* Ba2SrTi3O9 in Pm, +1.2% biaxial strain in the (001) plane: DFT-r2SCAN (remark: doubtful) hole conductivity effective mass (directional harmonic mean) 1.235 mₑ
* H2Sb2TiO6 in P-3m1: DFT-PBE hole conductivity effective mass (directional harmonic mean) 2.091 mₑ
* tetragonal ordered Ba0.5Sr0.5TiO3 in P4mm, #99: DFT-r2SCAN hole conductivity effective mass (directional harmonic mean) 1.282 mₑ
* orthorhombic Cs2 Li1 O4 V1 in Cmc2_1, #36, under biaxial strain of +2% in the (001) plane: DFT-PBEsol (remark: doubtful) hole conductivity effective mass (directional harmonic mean) 7.744 mₑ
* monoclinic ordered MoS0.25Se1.75 in Cm, #8, -0.8% [010] uniaxial strain: GFN1-xTB (tight binding) (remark: doubtful: it relaxed to a cell whose proportions differ from the given one's by over 8%) hole conductivity effective mass (directional harmonic mean) 1.257 mₑ, energy relative to the unstrained structure 0.490 meV atom⁻¹, uniaxial stress σ (positive in tension) -0.978 GPa
* cubic F1 Hf1 N1 in F-43m, #216: DFT-PBEsol (remark: doubtful) hole conductivity effective mass (directional harmonic mean) 1.311 mₑ
* Zn6Se5Te in R3: DFT (LDA) hole conductivity effective mass (directional harmonic mean) 0.248 mₑ
* monoclinic N4 Si1 Ti2 in Cc, #9: DFT-PBE (remark: doubtful: it relaxed to a cell whose proportions differ from the given one's by over 8%) hole conductivity effective mass (directional harmonic mean) 2.091 mₑ
* orthorhombic Ba2 O6 Sc1 Ta1 in Amm2, #38: DFT-PBE (remark: doubtful) hole conductivity effective mass (directional harmonic mean) 1.624 mₑ
* ZnSnO3 in R3c: PBE+D3(BJ) (remark: doubtful) hole conductivity effective mass (directional harmonic mean) 2.638 mₑ
* trigonal ordered Mg0.5Cd0.5Te in P3m1, #156, 4 GPa: optB88-vdW hole conductivity effective mass (directional harmonic mean) 0.322 mₑ
* trigonal ordered Sr0.5Ca0.5MgH4 in P-3m1, #164: DFT-PBE (remark: doubtful) hole conductivity effective mass (directional harmonic mean) 1.606 mₑ
* Hf1 Pt1 Se2 Te2, 2D slab, +1.5% in-plane biaxial strain: DFT (LDA) (remark: doubtful: the gap is so narrow that the bands may be inverted) hole conductivity effective mass (directional harmonic mean) 0.539 mₑ
* rock-salt MgS, strained +3.6% in shear between [001] and [110]: DFT-PBE hole conductivity effective mass (directional harmonic mean) 0.506 mₑ, energy relative to the unstrained structure 3.902 meV atom⁻¹, shear stress component 1.943 GPa
* tetragonal Hf2 Li1 O6 Y1 in P4/mmm, #123: DFT-PBE (remark: doubtful) hole conductivity effective mass (directional harmonic mean) 1.387 mₑ
* rhombohedral Ga3 In4 P7 in R3m, #160: PBE+D3 hole conductivity effective mass (directional harmonic mean) 0.147 mₑ
* rhombohedral ordered Ga0.75Al0.25N in R3m, #160: DFT-r2SCAN hole conductivity effective mass (directional harmonic mean) 0.488 mₑ
* rhombohedral ordered Sc0.75In0.25N in R-3m, #166, +2.4% [1-100] uniaxial strain: DFT-PBEsol hole conductivity effective mass (directional harmonic mean) 0.393 mₑ
* AlInC3N6 in R3c, on the lattice of InGaC3N6: DFT-PBEsol hole conductivity effective mass (directional harmonic mean) 1.528 mₑ
* alpha-CaF2, under biaxial strain of -1% in the (001) plane: PW91 hole conductivity effective mass (directional harmonic mean) 2.105 mₑ
* tetragonal O4 Ta1 Y1 in P-4m2, #115: BLYP hole conductivity effective mass (directional harmonic mean) 1.343 mₑ
* thenardite-type Ag2SO4: r2SCAN+D4 hole conductivity effective mass (directional harmonic mean) 1.307 mₑ
* CuPt-ordered In0.5Al0.5P: PW91 hole conductivity effective mass (directional harmonic mean) 0.257 mₑ
* trigonal C2 Si1 Ti1 in P3m1, #156: DFT-PBE hole conductivity effective mass (directional harmonic mean) 0.342 mₑ